Computed values

r²SCAN gives H$_{i}$ diffusion in Ta$_2$AlC in P6$_3$/mmc (remark: not checked against measurements) a migration barrier for diffusion within the (001) plane (without zero-point energy) of 0.48 eV and a migration barrier for diffusion within the (001) plane (with zero-point energy) of 0.50 eV.
PBE0-D3(BJ)//ωB97X-D3(BJ) predicts that the reaction CoBr(CO)$_3$(g) + e⁻ → CoBr(CO)$_2$⁺(g) + CO(g) + 2e⁻ (remark: not checked against measurements; a ground state's spin is unsure) has a thermochemical threshold energy at 0 K of 9.58 eV.
r2SCAN on HSE06 geometries gives P on Si's site next to a vacancy of N in β-Si3N4 in P63/m (charge -1, spin 1/2, on the N site with 3 Si at a mean 1.74 Å, about C1 symmetry, nucleus: Si with 4 N at 1.71 to 1.74 Å, 3.03 Å from the atom with the most spin) (remark: this charge is never the stable one) a net spin on the atom (in its Voronoi cell) of 0.012 electrons.
RPBE predicts that F interstitial at the coincidence-site-lattice interface between tetragonal WSi$_2$(110) and N-terminated TiN(111) (1 solute per 0.71 nm², 4:9 surface unit cell match, twist angle 0.2°, TiN strain 1.2% and 0.4%) (remark: not checked against measurements; an idealized interface, with no sites tried inside the TiN) has a segregation energy from an interstitial site in bulk WSi2 (negative if bound) (most stable site) of -5.55 eV.
HSE06 on r2SCAN geometries predicts that hexagonal SiC (4H, P6₃mc) with 1.3×10²¹ Sb atoms/cm³ occupying 2.78% of the C positions (ordered neutral h-site dopants, 4 Si neighbors, undoped-host lattice (r2SCAN), site sym. 3m, w/o SOC) (remark: not checked against measurements; another form is close in energy, and other methods may prefer it; the valence band edge is ill-defined) has a calculated mean energy of the lowest impurity band in the gap (above the valence band edge) of 0.09 eV, a calculated bottom of the lowest impurity band in the gap (above the valence band edge) of -0.11 eV, a calculated top of the lowest impurity band in the gap (above the valence band edge) of 0.69 eV, a filling of the lowest impurity band in the gap of 100 %, a share on Sb of the lowest impurity band in the gap of 30 % and a share on Sb's neighbors of the lowest impurity band in the gap of 12 %.
PBEsol with a finer k-mesh on r2SCAN+rVV10 geometries predicts that a shorted capacitor of polar (Pca21) Hf0.5Zr0.5O2 (111) between Ir(111) electrodes (8 cation planes thick, ordered alloy, fcc Ir strained to fit the film, abrupt single-domain model, polarization counted from cubic fluorite) (remark: the same calculation in r2SCAN+rVV10 missed its lab check; includes any change in the interface's bonding) has a change in the electron barrier on polarization switching (pointing away from the electrode minus toward it) of -0.12 eV.
PBEsol + Boltzmann transport with a constant relaxation time gives NbRh in Pmma (r2SCAN-relaxed structure, b < c < a) (remark: the same calculation in r2SCAN missed its lab check on Hall coefficients for a constant mean free path) an ordinary weak-field Hall coefficient at 295 K (negative if electron-like) (field along a) of 0.946 ×10⁻¹⁰ m³/C, an ordinary weak-field Hall coefficient at 295 K (negative if electron-like) (field along b) of 2.02 ×10⁻¹⁰ m³/C, an ordinary weak-field Hall coefficient at 295 K (negative if electron-like) (field along c) of 1.32 ×10⁻¹⁰ m³/C and an ordinary weak-field Hall coefficient at 295 K (negative if electron-like) (averaged over directions) of 1.43 ×10⁻¹⁰ m³/C.
r2SCAN with semicore states gives an O atom (bonded to 1 Ga and 3 Zn at 1.84 to 2.15 Å) in amorphous mixed oxide of indium, gallium and zinc in the atomic proportions 1:1:2 (undefected host, quenched structure no. 3) (remark: such values missed their lab check; a learned potential made the glass) a quadrupole coupling C_Q of ¹⁷O of -4.27 MHz.
r2SCAN+rVV10 on rescaled rev-vdW-DF2 geometries predicts that penetration of atomic hydrogen into the silicon-terminated (111) surface of C54-phase TiSi$_2$ (axes a < b < c, the most weakly bound atom of an adsorbed layer of 10.3 H atoms/nm² (7 per cell), with the others left on the surface, from its most stable site up to 2.15 Å deep to that 2.15 to 4.3 Å deep) (remark: not checked against measurements; the clean surface is partly reconstructed; the shallow and deep sites lie at nearly one depth; the layer reconstructs the surface, and other reconstructions may be lower) has an overall barrier (without zero-point energy) of 0.06 eV.
r²SCAN gives a Zn atom (bonded to 4 O; 3.65 Å from the defect) at interstitial H (charge -1; as a hydroxyl; nearest metals Zn at 2.5 Å, Ga at 2.7 Å, Ga at 2.8 Å, Zn at 2.8 Å and In at 2.9 Å) in amorphous InGaZnO$_4$ generated with a cooling rate of 3 K/ps (remark: not checked against measurements; a learned potential made the glass; metals trap two of the electrons, and in HSE06 such forms are almost never as stable as charge +1; without the cell's charged background, about 0.2 eV higher per unit of positive charge; with the core hole its sign may differ) an initial-state Zn 1s binding-energy shift (relative to its element's mean in the defect-free film) of -0.23 eV and an initial-state Zn 1s binding-energy shift (relative to the same atom without the defect) of 0.08 eV.
r2SCAN+rVV10 on rescaled r2SCAN geometries predicts that N$_{i}$ in W (tungsten) in Im-3m (in equilibrium with NH$_3$ and H$_2$ at 1 bar each, compound phases excluded) (remark: the same calculation in r2SCAN missed its lab check on heats of solution) has a log10 of the solubility in N atoms per host atom (100 °C) of -26.2, a log10 of the solubility in N atoms per host atom (400 °C) of -13.7 and a log10 of the solubility in N atoms per host atom (800 °C) of -7.7.
a mean-field microkinetic model on optB88-vdW//rev-vdW-DF2 (worse than guessing on published processes) gives thermal ALD of CoSi2 on Si-terminated CoSi2(111) from Co(Me-amd)2, then SiH3N(CH3)2 (doses: 10 Pa for 2 s then 100 Pa for 10 s, with 5 s purges, Me-amd: N,N'-dimethylacetamidinate) (remark: this model missed its lab check; growth from the precursor alone may be false; the precursor already loosens a ligand as it lands; the model has no sink for the precursor's carbon, so any that stays limits growth; unlimited, CVD-like growth from an endless supply of gas, with solid C favoured; the amount may depend on the film's assumed reach) a net Co growth per cycle (400 °C) of 62 atoms/nm² and a net Si growth per cycle (400 °C) of 120 atoms/nm².
rev-vdW-DF2 gives an ordered monolayer of the sulfonic acid C10H5F17O3S (R-SO3H → RSO3* + H*, R = 1H,1H,2H,2H-perfluorodecyl, H* on a surface anion) on bare (0001) surface of α-Al$_2$O$_3$ (remark: this kind of calculation missed its lab check; at one density or more, a surface atom has sunk, which raises the work function, and another form may be as low) a packing density with the lowest energy per molecule (out of 2.04, 2.56 and 3.41) of 2.04 molecules/nm².
PBEsol ΔSCF on r2SCAN+rVV10 geometries gives a surface O atom (bonded to 2 Hf, and to Si of the adsorbate; 0.1 Å above the adsorbate-free surface's top heavy atom) beside reacted SiMe3Cl (split into C3H9Si (on O) and Cl (on Hf)) on clean (001) face of HfO$_2$ in the monoclinic phase (adsorbed at an areal density of 0.95/nm²) (remark: its lab check passed, but had no case like this; the surface is metastable, as it has a lower form; other products may be lower) a core-level O 1s binding energy (from the vacuum level of the adsorbate-free surface, calibrated to one measured line) of 536.79 eV and a core-level O 1s binding-energy shift (relative to the substrate's own line) of 0.60 eV.
ωB97M-V without VV10//ωB97X-D3(BJ) gives gaseous GaH2(NEt2) (name: (diethylamido)dihydridogallium) (remark: not checked against measurements) a mean static electronic polarizability of 13.6 Å³.
HSE06 on r2SCAN geometries predicts that an In atom (bonded to 5 O; to 6 O without the defect; 2.35 Å from the defect) at an O vacancy (charge +2; the missing O was bonded to 2 In and 1 Zn; nearest metals Zn at 2.2 Å, In at 2.3 Å, In at 2.7 Å, Zn at 3.2 Å and In at 3.3 Å) in amorphous mixed oxide of indium, gallium and zinc in the atomic proportions 5:1:3 (remark: such values missed their lab check, which had only other elements; a learned potential made the glass) has a quadrupole coupling C_Q of ¹¹⁵In of 241 MHz.